Relaxed structures from a DFT study of interstitial C near the interface of SiO2 on the polar faces of 4H-SiC (model 3)

They can include metastable forms and reference structures, such as a clean host or a free molecule. Learned potentials proposed many of the starting structures, and made any amorphous part.

A periodic cell (C92H8O62Si119, charge +2), relaxed in r2SCAN:
281
Lattice="11.0972 0 0 -0.4268 11.089 0 -0.2774 0.1456 26.3739" pbc="T T T"
C 4.131 4.499 0.593
C 3.284 7.487 0.596
C 0.044 0.057 0.734
C 8.038 0.791 0.66
C 5.037 1.529 0.686
C 1.966 2.188 0.738
C 10.136 3.016 0.715
C 7.142 3.767 0.668
C 1.163 5.225 0.733
C 6.319 6.713 0.75
C 5.514 9.648 0.668
C 9.306 5.971 0.781
C 0.341 8.177 0.779
C 8.515 8.986 0.808
C 2.421 10.415 0.83
Si 3.723 2.755 1.215
Si 9.778 1.267 1.254
Si 6.745 2.03 1.292
Si 0.733 3.502 1.317
Si 8.856 4.246 1.302
Si 5.857 4.984 1.286
Si 2.874 5.741 1.252
Si -0.097 6.461 1.349
Si 8.037 7.208 1.325
Si 5.022 7.946 1.29
Si 4.196 10.888 1.263
Si 2.035 8.663 1.361
Si 10.236 9.451 1.385
Si 7.18 10.189 1.353
Si 1.63 0.549 1.603
C 9.737 1.281 3.19
C 6.735 2.025 3.189
C 3.73 2.764 3.154
C 0.755 3.503 3.219
C 8.864 4.24 3.205
C 5.868 4.984 3.184
C 2.893 5.733 3.171
C -0.088 6.463 3.241
C 8.026 7.22 3.218
C 5.02 7.946 3.192
C 7.173 10.168 3.232
C 4.176 10.893 3.188
C 2.047 8.671 3.255
C 10.184 9.43 3.272
C 1.621 0.549 3.398
Si 6.308 0.302 3.83
Si 8.447 2.513 3.819
Si 5.445 3.259 3.798
Si 2.467 4.004 3.808
Si 10.574 4.74 3.841
Si 7.587 5.479 3.816
Si 4.593 6.219 3.811
Si 6.735 8.437 3.829
Si 3.752 9.175 3.841
Si 3.351 1.051 3.864
Si 0.319 1.798 3.888
Si 1.619 6.948 3.852
Si 9.735 7.701 3.859
Si 0.773 9.893 3.925
Si 8.888 10.658 3.854
C 6.309 0.298 5.735
C 8.445 2.516 5.731
C 5.451 3.259 5.71
C 2.472 4.004 5.726
C 10.584 4.744 5.748
C 7.592 5.48 5.724
C 4.599 6.221 5.721
C 6.737 8.433 5.731
C 3.75 9.18 5.748
C 3.337 1.048 5.762
C 0.33 1.793 5.781
C 1.622 6.956 5.757
C 9.732 7.7 5.762
C 0.767 9.91 5.808
C 8.879 10.654 5.758
Si 6.731 2.026 6.333
Si 3.75 2.773 6.345
Si 8.876 4.246 6.34
Si 5.881 4.987 6.32
Si 2.898 5.725 6.349
Si 8.021 7.204 6.347
Si 5.03 7.945 6.34
Si 1.62 0.559 6.389
Si 9.722 1.29 6.37
Si 0.768 3.517 6.366
Si -0.085 6.469 6.368
Si 2.047 8.681 6.382
Si 10.153 9.421 6.394
Si 7.168 10.155 6.351
Si 4.18 10.9 6.367
C 6.726 2.023 8.231
C 3.741 2.769 8.242
C 8.888 4.252 8.238
C 5.885 4.988 8.222
C 8.028 7.207 8.246
C 5.032 7.947 8.241
C 1.614 0.561 8.303
C 9.727 1.287 8.261
C 0.775 3.516 8.276
C 2.898 5.731 8.268
C -0.08 6.479 8.279
C 2.038 8.69 8.283
C 10.155 9.424 8.301
C 7.169 10.149 8.252
C 4.168 10.899 8.267
Si 8.016 0.79 8.849
Si 7.176 3.751 8.819
Si 4.183 4.477 8.83
Si 6.323 6.719 8.84
Si 10.997 0.062 8.921
Si 5.01 1.541 8.869
Si 2.05 2.286 8.914
Si 10.161 3.008 8.872
Si 1.181 5.239 8.884
Si 9.31 5.982 8.872
Si 3.325 7.474 8.853
Si 0.337 8.201 8.931
Si 8.452 8.922 8.904
Si 5.458 9.674 8.865
Si 2.464 10.409 8.913
C 8.004 0.784 10.73
C 7.186 3.752 10.694
C 4.19 4.469 10.746
C 6.328 6.721 10.733
C -0.112 0.068 10.846
C 4.989 1.544 10.778
C 10.172 3.003 10.77
C 1.197 5.247 10.833
C 9.332 5.986 10.776
C 3.327 7.491 10.772
C 8.457 8.912 10.831
C 5.452 9.676 10.762
C 2.453 10.404 10.833
C 2.051 2.29 10.85
C 0.34 8.212 10.874
Si 2.941 5.745 11.181
Si 6.723 2.027 11.287
Si 8.899 4.248 11.313
Si 5.915 4.983 11.267
Si 5.053 7.951 11.345
Si 9.667 1.297 11.412
Si 0.76 3.509 11.443
Si 8.032 7.168 11.42
Si 7.162 10.157 11.373
Si 4.167 10.897 11.402
Si 1.602 0.558 11.45
Si 3.751 2.78 11.487
Si -0.08 6.491 11.469
Si 2.043 8.693 11.492
Si 10.144 9.443 11.507
C 6.696 2.007 13.106
C 8.917 4.247 13.146
C 5.898 4.954 13.094
C 3.187 5.8 13.079
C 5.054 7.944 13.236
C 1.59 0.585 13.348
C 9.581 1.298 13.333
C 7.137 10.139 13.254
C 4.176 10.88 13.304
C 0.686 3.491 13.364
C -0.113 6.485 13.414
C 8.003 7.115 13.359
C 2.068 8.691 13.474
C 10.134 9.461 13.48
C 3.768 2.782 13.553
Si 6.314 0.344 13.791
Si 6.769 8.41 13.847
Si 0.181 1.743 13.878
Si 8.271 2.649 13.866
Si 5.648 3.297 13.939
Si 10.492 4.746 13.949
Si 7.573 5.256 13.902
Si 4.921 6.239 13.85
Si 3.344 0.986 13.986
Si 9.653 7.705 14.034
Si 3.847 9.167 13.999
Si 8.763 10.673 14.009
C 2.449 5.51 14.076
Si 0.768 9.999 14.082
Si 2.268 3.625 14.327
Si 1.387 7.164 14.278
C 7.17 3.741 15.128
O 6.434 0.565 15.404
O 4.936 5.975 15.434
O -0.055 1.741 15.482
H 9.636 7.663 15.514
O 6.699 8.286 15.464
O 3.332 0.795 15.611
O 10.242 4.821 15.574
O 4.214 9.108 15.619
O 8.44 10.686 15.635
O 0.952 10.18 15.72
O 1.935 3.343 15.896
O 1.427 7.379 15.879
H 7.185 3.729 16.214
Si 5.558 8.761 16.521
Si 7.105 11.126 16.478
Si 0.785 2.423 16.675
Si 1.897 11.148 16.656
Si 4.731 6.068 17.051
Si 10.479 4.804 17.185
O 3.161 5.94 17.257
Si 1.775 6.721 17.346
O 6.294 9.969 17.296
O 1.482 1.213 17.449
O 7.916 1.22 17.476
O 5.251 7.529 17.515
O -0.243 3.271 17.576
O 0.691 5.603 17.607
O 5.444 4.847 17.783
O 2.696 10.426 17.833
O 9.315 5.542 18.02
O 1.811 7.715 18.594
Si 7.592 1.68 18.98
O 7.008 3.188 18.977
Si 5.683 4.085 19.203
Si 9.581 6.259 19.488
O 10.464 7.635 19.465
Si 2.561 10.49 19.461
O 4.432 3.141 19.597
O 6.526 0.679 19.691
O 8.982 1.645 19.8
Si 0.853 8.192 19.835
O 3.821 9.591 19.938
O 1.132 9.797 19.868
O 3.043 0.916 20.044
O 8.122 6.648 20.024
O 10.382 5.132 20.347
O 5.923 5.203 20.335
O 5.834 7.841 20.55
Si 3.821 2.161 20.754
Si 6.724 6.523 20.82
Si 4.748 8.918 21.084
Si 6.265 0.589 21.309
O 1.255 7.627 21.296
Si 9.037 1.694 21.413
O 5.005 1.531 21.661
O 2.903 3.049 21.733
Si 10.341 4.484 21.836
O 5.565 10.15 21.766
O 9.385 3.188 21.875
O 10.12 0.656 21.996
O 7.586 1.225 21.992
O 2.765 5.702 22.101
O 3.754 8.138 22.078
O 0.682 4.129 22.448
O 7.075 6.337 22.389
Si 2.425 7.268 22.362
Si 2.285 4.245 22.626
O 9.644 5.595 22.755
O 8.744 9.633 23.249
Si 8.255 5.989 23.434
Si 9.506 11.053 23.439
O 1.99 7.581 23.922
O -0.118 11.02 24.102
O 2.72 4.178 24.201
O 8.651 7.275 24.308
Si 8.056 8.742 24.413
O 9.035 0.831 24.458
O 7.813 4.888 24.502
O 6.448 8.62 24.511
O 5.299 4.153 24.595
O 7.135 2.424 24.656
O 3.956 9.114 24.691
O 5.96 11.104 24.658
O 4.082 6.412 24.755
Si 3.928 4.826 25.095
Si 3.173 7.733 25.071
Si 7.596 0.989 25.178
Si 6.772 3.876 25.186
Si 5.385 9.676 25.182
Si 0.831 0.395 25.547
O 1.371 1.97 25.693
O 8.543 9.44 25.782
O 1.753 10.55 25.78
H 4.767 1.657 25.961
H 9.892 3.186 25.99
H 0.834 5.366 26.008
H 6.058 6.861 26.028
H 9.064 6.132 26.065
H 0.067 8.334 26.055

A periodic cell (C92H8O62Si119, charge +2), relaxed in r2SCAN:
281
Lattice="11.0972 0 0 -0.4268 11.089 0 -0.2774 0.1456 26.3739" pbc="T T T"
C 4.125 4.487 0.58
C 3.295 7.476 0.615
C 0.046 0.046 0.725
C 8.037 0.782 0.652
C 5.035 1.516 0.679
C 1.966 2.176 0.73
C 10.136 3.005 0.704
C 7.137 3.756 0.654
C 1.164 5.215 0.726
C 6.32 6.703 0.744
C 5.519 9.638 0.667
C 9.305 5.961 0.768
C 0.346 8.166 0.772
C 8.518 8.976 0.8
C 2.423 10.402 0.825
Si 9.779 1.255 1.245
Si 3.721 2.743 1.208
Si 6.743 2.019 1.284
Si 0.732 3.49 1.307
Si 8.853 4.235 1.288
Si 5.853 4.974 1.275
Si 2.874 5.728 1.252
Si -0.097 6.45 1.339
Si 8.037 7.197 1.318
Si 5.029 7.937 1.298
Si 7.183 10.179 1.349
Si 4.197 10.876 1.261
Si 2.037 8.652 1.362
Si 10.239 9.439 1.378
Si 1.631 0.536 1.597
C 3.729 2.751 3.145
C 9.735 1.266 3.179
C 6.732 2.012 3.18
C 0.752 3.489 3.208
C 8.859 4.228 3.191
C 5.864 4.972 3.173
C 2.891 5.719 3.166
C -0.091 6.451 3.231
C 8.023 7.208 3.211
C 5.02 7.934 3.193
C 7.173 10.155 3.226
C 4.176 10.879 3.184
C 2.046 8.659 3.251
C 10.184 9.417 3.264
C 1.621 0.533 3.391
Si 6.307 0.289 3.825
Si 8.445 2.499 3.806
Si 5.443 3.247 3.791
Si 2.464 3.99 3.8
Si 10.569 4.727 3.827
Si 7.582 5.466 3.806
Si 4.592 6.206 3.808
Si 1.616 6.935 3.845
Si 9.732 7.688 3.849
Si 6.732 8.425 3.828
Si 3.75 9.161 3.842
Si 8.886 10.643 3.846
Si 3.35 1.038 3.859
Si 0.316 1.782 3.876
Si 0.773 9.877 3.921
C 6.306 0.284 5.73
C 8.442 2.5 5.715
C 5.449 3.247 5.702
C 2.467 3.99 5.713
C 10.576 4.729 5.732
C 7.583 5.466 5.713
C 4.595 6.208 5.713
C 1.617 6.942 5.748
C 6.727 8.419 5.731
C 3.746 9.164 5.748
C 8.874 10.635 5.75
C 3.335 1.034 5.756
C 0.325 1.771 5.764
C 9.723 7.686 5.75
C 0.766 9.89 5.804
Si 6.73 2.013 6.323
Si 3.748 2.764 6.336
Si 0.761 3.498 6.343
Si 8.867 4.231 6.322
Si 5.873 4.976 6.319
Si 2.896 5.712 6.34
Si 8.011 7.191 6.339
Si 5.02 7.926 6.349
Si 7.162 10.139 6.348
Si 1.618 0.541 6.377
Si 9.717 1.272 6.354
Si -0.092 6.456 6.351
Si 2.047 8.66 6.384
Si 10.149 9.404 6.386
Si 4.176 10.884 6.363
C 9.719 1.265 8.242
C 6.727 2.01 8.219
C 3.74 2.763 8.229
C 0.762 3.491 8.239
C 8.871 4.234 8.217
C 5.869 4.98 8.22
C 2.891 5.717 8.246
C 8.016 7.194 8.236
C 1.612 0.539 8.288
C -0.088 6.465 8.256
C 5.014 7.925 8.258
C 2.041 8.666 8.295
C 10.152 9.407 8.296
C 7.161 10.131 8.25
C 4.166 10.881 8.262
Si 8.011 0.772 8.845
Si 5.01 1.53 8.843
Si 10.145 2.988 8.838
Si 7.154 3.745 8.811
Si 4.163 4.478 8.848
Si 1.182 5.213 8.839
Si 9.296 5.965 8.836
Si 10.994 0.049 8.907
Si 2.047 2.271 8.88
Si 6.314 6.704 8.851
Si 3.311 7.432 8.897
Si 0.339 8.184 8.915
Si 8.447 8.906 8.897
Si 5.451 9.65 8.87
Si 2.463 10.392 8.908
C 8.001 0.763 10.733
C 4.998 1.537 10.735
C 10.139 2.977 10.73
C 7.147 3.756 10.688
C 1.173 5.2 10.731
C 9.312 5.965 10.731
C 6.325 6.715 10.75
C 2.05 2.279 10.8
C 4.15 4.482 10.758
C 3.299 7.424 10.85
C 8.463 8.899 10.826
C 5.445 9.647 10.77
C 2.458 10.395 10.84
C -0.536 11.147 10.833
C 0.346 8.186 10.885
Si 6.722 2.022 11.266
Si 8.866 4.23 11.267
Si 5.867 4.992 11.302
Si -0.081 6.415 11.339
Si 1.603 0.567 11.423
Si 9.665 1.282 11.411
Si 3.763 2.773 11.428
Si 0.731 3.487 11.354
Si 2.847 5.671 11.364
Si 8.042 7.155 11.411
Si 5.034 7.92 11.384
Si 7.159 10.131 11.381
Si 4.187 10.906 11.374
Si 2.056 8.685 11.502
Si 10.155 9.433 11.487
C 6.717 2.031 13.083
C 8.871 4.26 13.095
C 5.798 5.03 13.141
C 0.689 3.501 13.246
C 1.603 0.663 13.318
C 2.678 5.686 13.333
C 0.062 6.386 13.268
C 5.032 7.908 13.275
C 7.151 10.105 13.271
C 4.237 10.972 13.259
C 9.608 1.298 13.358
C 3.795 2.808 13.429
C 8.096 7.103 13.362
C 10.191 9.461 13.455
C 2.16 8.933 13.578
Si 6.371 0.374 13.783
Si 10.474 4.671 13.844
C 1.429 6.359 13.779
Si 3.366 1.055 13.93
Si 0.212 1.822 13.858
Si 8.272 2.661 13.861
Si 5.643 3.325 13.893
Si 7.523 5.283 13.883
Si 4.555 6.182 13.868
Si 6.786 8.338 13.86
Si 2.354 3.856 13.999
Si 9.814 7.667 13.977
Si 4.003 9.303 13.98
Si 8.788 10.654 13.998
Si 0.759 10.145 14.083
Si 1.883 7.727 14.85
C 7.162 3.751 15.104
O 6.518 0.578 15.398
O 3.393 0.814 15.547
O 0.074 2.004 15.473
O 10.174 4.851 15.455
O 4.602 5.961 15.487
H 9.973 7.606 15.456
O 6.758 8.15 15.482
O 2.099 3.684 15.63
O 4.405 9.284 15.581
O 8.512 10.66 15.633
O 0.881 10.357 15.734
H 7.169 3.748 16.19
O 2.295 7.884 16.361
Si 1.044 2.762 16.524
Si 5.644 8.731 16.512
Si 7.178 11.111 16.468
Si 2.334 0.226 16.63
Si 10.589 5.076 17.012
O 0.642 6.2 17.012
Si 4.678 6.021 17.107
O 1.707 1.551 17.34
O 6.419 9.918 17.283
O 7.965 1.212 17.467
O 0.171 3.693 17.511
O 5.179 7.526 17.483
Si 1.971 6.832 17.614
O 5.553 4.841 17.734
O 3.185 5.799 17.682
O 2.561 10.499 17.835
O 9.442 5.667 17.968
Si 7.618 1.663 18.967
O 7.049 3.177 18.989
O 1.825 7.527 19.023
Si 5.713 4.069 19.165
O 4.451 3.118 19.513
Si 9.55 6.309 19.483
O 10.393 7.712 19.55
Si 2.507 10.529 19.468
O 6.535 0.666 19.66
O 9.006 1.606 19.789
O 8.048 6.637 19.938
O 3.787 9.625 19.887
O 1.094 9.82 19.907
Si 0.756 8.236 20.037
O 3 0.949 20.059
O 5.887 5.184 20.316
O 10.348 5.173 20.332
O 5.74 7.815 20.565
Si 3.825 2.198 20.714
Si 6.675 6.516 20.793
Si 4.671 8.932 21.064
Si 6.254 0.587 21.276
Si 9.035 1.679 21.402
O 5.009 1.557 21.613
O 1.035 7.766 21.55
O 2.948 3.147 21.673
O 5.516 10.154 21.734
O 9.36 3.19 21.831
Si 10.321 4.481 21.808
O 10.127 0.663 22.001
O 7.583 1.2 21.969
O 2.653 5.787 22.091
O 3.62 8.219 22.053
O 7.083 6.338 22.347
O 0.669 4.099 22.389
Si 2.322 7.337 22.443
Si 2.264 4.291 22.588
O 9.637 5.571 22.756
O 8.745 9.631 23.238
Si 8.242 5.984 23.415
Si 9.51 11.048 23.439
O 1.966 7.592 24.022
O -0.114 11.008 24.096
O 2.706 4.207 24.16
O 8.649 7.269 24.281
Si 8.059 8.738 24.402
O 9.037 0.825 24.455
O 7.773 4.896 24.481
O 6.452 8.616 24.501
O 7.142 2.419 24.641
O 5.277 4.122 24.584
O 3.965 9.101 24.697
O 5.961 11.098 24.652
O 4.09 6.407 24.751
Si 3.917 4.82 25.08
Si 3.191 7.726 25.113
Si 7.596 0.984 25.172
Si 6.755 3.865 25.173
Si 5.393 9.67 25.183
Si 0.836 0.383 25.542
O 1.375 1.959 25.683
O 8.549 9.427 25.774
O 1.758 10.539 25.775
H 4.764 1.641 25.953
H 9.893 3.172 25.979
H 0.838 5.359 26
H 6.055 6.857 26.022
H 0.077 8.324 26.048
H 9.062 6.126 26.052

A periodic cell (C92H8O62Si119, charge +2), relaxed in r2SCAN:
281
Lattice="11.0972 0 0 -0.4268 11.089 0 -0.2774 0.1456 26.3739" pbc="T T T"
C 4.127 4.501 0.587
C 3.272 7.492 0.583
C 0.04 0.059 0.743
C 8.034 0.792 0.665
C 5.033 1.531 0.69
C 1.962 2.189 0.743
C 10.132 3.017 0.721
C 7.141 3.769 0.67
C 1.156 5.226 0.736
C 5.51 9.65 0.669
C 9.3 5.973 0.787
C 6.314 6.715 0.75
C 0.334 8.18 0.786
C 8.511 8.987 0.814
C 2.418 10.417 0.837
Si 3.719 2.758 1.216
Si 2.869 5.745 1.247
Si 9.774 1.268 1.261
Si 6.742 2.032 1.296
Si 0.728 3.503 1.322
Si 8.853 4.248 1.309
Si 5.853 4.986 1.286
Si 8.031 7.21 1.331
Si 5.013 7.947 1.286
Si 4.192 10.89 1.268
Si -0.102 6.462 1.355
Si 2.03 8.664 1.365
Si 10.23 9.453 1.395
Si 7.175 10.189 1.358
Si 1.626 0.551 1.611
C 9.733 1.282 3.197
C 6.731 2.027 3.193
C 3.726 2.767 3.156
C 0.75 3.504 3.224
C 8.86 4.242 3.211
C 5.863 4.986 3.186
C 2.888 5.735 3.17
C -0.093 6.465 3.247
C 8.02 7.222 3.224
C 5.013 7.947 3.191
C 7.168 10.169 3.236
C 4.172 10.895 3.192
C 2.041 8.673 3.258
C 10.179 9.432 3.28
C 1.616 0.551 3.406
Si 6.304 0.304 3.835
Si 8.443 2.515 3.824
Si 5.44 3.262 3.802
Si 2.462 4.007 3.811
Si 10.57 4.742 3.848
Si 7.582 5.481 3.821
Si 4.587 6.221 3.814
Si 6.727 8.438 3.833
Si 3.746 9.176 3.846
Si 3.347 1.054 3.869
Si 0.314 1.799 3.895
Si 1.614 6.95 3.857
Si 9.73 7.702 3.867
Si 0.769 9.894 3.933
Si 8.882 10.659 3.862
C 6.303 0.3 5.739
C 8.442 2.518 5.735
C 5.446 3.263 5.714
C 2.466 4.007 5.729
C 7.589 5.482 5.727
C 4.592 6.224 5.723
C 6.729 8.434 5.737
C 3.332 1.051 5.767
C 0.324 1.795 5.788
C 10.58 4.745 5.755
C 1.616 6.959 5.761
C 9.728 7.701 5.77
C 3.743 9.181 5.752
C 0.764 9.911 5.817
C 8.873 10.655 5.767
Si 6.727 2.029 6.333
Si 3.745 2.778 6.35
Si 8.872 4.248 6.346
Si 5.877 4.992 6.324
Si 1.615 0.561 6.395
Si 9.716 1.292 6.377
Si 0.764 3.52 6.374
Si 2.891 5.729 6.356
Si -0.087 6.469 6.379
Si 8.016 7.207 6.353
Si 5.021 7.946 6.352
Si 2.044 8.679 6.395
Si 10.148 9.422 6.402
Si 7.159 10.155 6.359
Si 4.173 10.9 6.369
C 6.724 2.027 8.229
C 3.736 2.778 8.249
C 8.884 4.252 8.246
C 5.882 4.997 8.22
C 1.608 0.564 8.312
C 9.72 1.289 8.271
C 0.769 3.518 8.287
C 2.889 5.732 8.265
C -0.08 6.476 8.29
C 8.024 7.211 8.25
C 5.019 7.947 8.254
C 2.036 8.687 8.299
C 10.15 9.425 8.309
C 7.157 10.148 8.261
C 4.159 10.9 8.267
Si 7.167 3.759 8.818
Si 4.177 4.499 8.836
Si 6.318 6.727 8.848
Si 10.99 0.062 8.926
Si 8.007 0.79 8.852
Si 5.01 1.541 8.851
Si 2.043 2.291 8.915
Si 10.158 3.01 8.882
Si 1.188 5.237 8.91
Si 9.305 5.986 8.874
Si 3.316 7.457 8.889
Si 0.333 8.199 8.939
Si 8.444 8.925 8.911
Si 5.443 9.674 8.878
Si 2.457 10.409 8.918
C 7.989 0.781 10.736
C 7.175 3.76 10.694
C 4.19 4.504 10.728
C 6.327 6.74 10.74
C 4.995 1.544 10.752
C 10.166 2.998 10.793
C 9.323 5.989 10.775
C 3.312 7.458 10.805
C 8.448 8.921 10.841
C 5.426 9.681 10.782
C 2.442 10.411 10.84
C 10.976 0.07 10.852
C 2.053 2.296 10.874
C 1.199 5.232 10.859
C 0.335 8.205 10.878
Si 6.718 2.035 11.273
Si 8.885 4.256 11.305
Si 5.908 5.008 11.272
Si 9.649 1.287 11.414
Si 3.791 2.813 11.384
Si 2.941 5.722 11.362
Si 8.03 7.177 11.431
Si 5.029 7.948 11.367
Si 7.14 10.152 11.386
Si 4.147 10.919 11.41
Si 1.589 0.56 11.454
Si 0.753 3.509 11.466
Si -0.084 6.472 11.466
Si 2.047 8.685 11.488
Si 10.143 9.438 11.51
C 6.685 2.019 13.101
C 8.876 4.257 13.136
C 5.907 5.029 13.1
C 9.522 1.264 13.338
C 3.013 5.616 13.296
C 5.025 7.94 13.253
C 7.094 10.126 13.27
C 4.125 10.971 13.335
C 1.551 0.588 13.36
C 3.784 2.993 13.389
C -0.06 6.447 13.396
C 8.036 7.136 13.379
C 0.545 3.432 13.461
C 2.082 8.664 13.45
C 10.141 9.457 13.483
Si 6.291 0.361 13.81
C 3.111 4.249 13.79
Si 4.752 6.214 13.845
Si 0.094 1.665 13.918
Si 8.261 2.659 13.87
Si 5.744 3.382 13.904
Si 7.56 5.313 13.889
Si 6.738 8.381 13.863
Si 3.265 1.105 13.989
Si 10.408 4.779 13.953
Si 1.661 6.918 14.042
Si 9.726 7.69 14.036
Si 3.828 9.193 13.987
Si 8.728 10.63 14.011
Si 0.795 9.942 14.073
Si 1.758 3.672 14.741
C 7.191 3.78 15.132
O 6.439 0.593 15.419
O -0.162 1.643 15.532
O 4.84 5.964 15.452
H 9.723 7.647 15.518
O 6.66 8.251 15.483
O 3.162 1.025 15.628
O 10.195 4.801 15.593
O 4.192 9.164 15.609
O 8.418 10.633 15.64
O 1.706 6.884 15.684
O 1.033 10.123 15.713
H 7.18 3.76 16.216
O 1.649 3.314 16.265
Si 5.509 8.751 16.519
Si 7.093 11.098 16.485
Si 2.281 0.091 16.66
Si 0.477 2.263 16.868
Si 4.73 6.023 17.073
Si 10.384 4.786 17.216
Si 1.828 6.521 17.283
O 6.26 9.956 17.294
O 1.268 1.055 17.542
O 7.955 1.181 17.477
O 3.209 5.733 17.477
O 5.152 7.529 17.509
O 10.538 3.205 17.649
O 0.668 5.483 17.615
O 5.589 4.862 17.76
O 2.798 10.552 17.782
O 9.276 5.62 18.024
O 1.77 7.707 18.366
Si 7.644 1.665 18.977
O 7.097 3.186 18.976
Si 5.774 4.094 19.184
O 10.504 7.673 19.418
Si 2.641 10.524 19.41
Si 9.601 6.319 19.489
O 4.514 3.153 19.572
O 6.555 0.693 19.688
Si 0.927 8.185 19.698
O 1.22 9.787 19.749
O 9.036 1.596 19.793
O 3.888 9.608 19.884
O 3.099 0.938 20.027
O 8.171 6.727 20.075
O 6.003 5.21 20.32
O 10.402 5.175 20.325
O 5.865 7.851 20.545
Si 3.877 2.19 20.731
Si 6.761 6.543 20.834
O 1.37 7.605 21.147
Si 4.791 8.945 21.059
Si 6.301 0.614 21.307
Si 9.082 1.692 21.406
O 5.043 1.559 21.659
O 2.939 3.08 21.687
O 9.448 3.193 21.829
Si 10.373 4.511 21.809
O 5.6 10.173 21.754
O 10.144 0.65 22.012
O 7.622 1.256 21.984
O 2.837 5.721 22.082
O 3.789 8.184 22.056
Si 2.472 7.287 22.301
O 0.725 4.179 22.406
O 7.083 6.337 22.406
Si 2.329 4.27 22.595
O 9.656 5.597 22.742
O 8.735 9.633 23.256
Si 8.272 5.983 23.439
Si 9.505 11.048 23.452
O 2.002 7.604 23.854
O -0.122 11.005 24.118
O 2.745 4.176 24.173
O 8.66 7.271 24.314
Si 8.053 8.736 24.42
O 9.034 0.839 24.461
O 7.848 4.866 24.499
O 6.446 8.61 24.517
O 5.32 4.19 24.592
O 7.115 2.418 24.662
O 4.066 6.421 24.747
O 3.953 9.123 24.683
O 5.968 11.096 24.655
Si 3.158 7.745 25.045
Si 3.934 4.835 25.087
Si 7.594 0.989 25.183
Si 6.782 3.88 25.189
Si 5.385 9.674 25.183
Si 0.829 0.394 25.558
O 1.367 1.97 25.698
O 8.538 9.439 25.787
O 1.751 10.551 25.788
H 4.765 1.657 25.964
H 9.887 3.187 25.996
H 0.822 5.366 26.01
H 6.055 6.863 26.028
H 9.059 6.133 26.072
H 0.056 8.338 26.061
